First-principles data

Calculations on Hg$_{3}$ZnTe$_{4}$ (space group Pm) with r²SCAN yield a distance from tellurium to the closest atom in its first coordination shell of 2.660 Å and a maximum first-shell Te–neighbour separation r$_{max}$ of 2.870 Å.
Calculations on Hf$_{2}$PtSe$_{3}$Te$_{3}$ (space group Cm) with r2SCAN+D3(BJ) yield a distance from tellurium to the closest atom in its first coordination shell of 2.695 Å and a maximum first-shell Te–neighbour separation r$_{max}$ of 2.949 Å.
With r2SCAN+D3(BJ), we obtain for Nb$_{3}$SeTe$_{8}$ (space group C2/m) a distance from tellurium to the closest atom in its first coordination shell of 2.738 Å and a maximum first-shell Te–neighbour separation r$_{max}$ of 2.965 Å.
Calculations on TeSe$_{3}$O (space group P1) (+1% isotropic strain within the (010) plane) with HSE06 (remark: doubtful: two programs disagree under PBEsol) yield a distance from tellurium to the closest atom in its first coordination shell of 1.824 Å and a maximum first-shell Te–neighbour separation r$_{max}$ of 2.671 Å.
Calculations on PbCdSn$_{2}$Te$_{4}$ (space group P2/m) with r²SCAN yield a distance from tellurium to the closest atom in its first coordination shell of 3.110 Å and a maximum first-shell Te–neighbour separation r$_{max}$ of 3.229 Å.
Calculations on Ge5SSeTe3 (space group Cm, no. 8) with HSE06 yield a distance from tellurium to the closest atom in its first coordination shell of 2.793 Å and a maximum first-shell Te–neighbour separation r$_{max}$ of 3.297 Å.
Calculations on Zn$_{6}$Te$_{5}$S (space group Cm) with r2SCAN+D3(BJ) yield a distance from tellurium to the closest atom in its first coordination shell of 2.604 Å and a maximum first-shell Te–neighbour separation r$_{max}$ of 2.829 Å.
With r2SCAN+D3(BJ), we obtain for Sb$_{4}$Se$_{4}$TeS (space group P2/m) a distance from tellurium to the closest atom in its first coordination shell of 3.044 Å and a maximum first-shell Te–neighbour separation r$_{max}$ of 3.097 Å.